Computed values

When tetragonal HfZr3Ag2 (#99) is calculated with r²SCAN, the states at the Fermi level is 0.47 per eV per atom. When cementite (Fe3C) (Pnma) is calculated with r²SCAN, the electrons per atom (filled shells, Fe 3d) is 6.7, the band centre from the Fermi level (filled shells, Fe 3d) is -2.84 eV, the electrons per atom (filled shells, C 2p) is 3.5 and the band centre from the Fermi level (filled shells, C 2p) is -5.69 eV.